Sc6YBiO12 [R-3] by MACE-MPA-0 (machine-learned potential) => elastic stiffness coefficient c44 67.37 GPa, isotropic Poisson ratio (VRH) 0.318, polycrystalline longitudinal sound velocity 6.798 km/s, vt (polycrystal) 3.511 km/s, elastic Debye temperature θD 493.4 K
Bi₂Al₃AgTe₂ [P4̄m2, tetragonal] by PET-MAD-S 1.6 (machine-learned potential) => elastic stiffness coefficient c44 25.90 GPa, isotropic Poisson ratio (VRH) 0.306, polycrystalline longitudinal sound velocity 3.545 km/s, vt (polycrystal) 1.872 km/s, elastic Debye temperature θD 197.1 K